DFT results

fergusonite YNbO4 in C2/c, (121) surface by LDA → surface energy 1.32 J/m2
triclinic KV2Mo2O12As in P1 by r²SCAN+rVV10 → volume 14.7 Å³/atom
monoclinic N2H8NaAgZn4F12 in Pm by r²SCAN → volume 9.3 Å³/atom
orthorhombic Co6FeMn in Amm2 by r²SCAN → shear modulus 107 GPa, Young's modulus 270 GPa
Ca2NiV2O9 in P21/m by r²SCAN+U → volume 12.4 Å³/atom
triclinic Ti4Hf2GaBiO16 in P-1 by G0W0 with spin-orbit coupling → calculated band gap 3.73 eV
orthorhombic TiGa20Y11O48 in F222 by GGA-PBEsol → density 5.80 g/cm³, energy above competing phases 22 meV/atom
trigonal Na2BH4Cl in P-3m1 by r²SCAN+rVV10 → volume 12.0 Å³/atom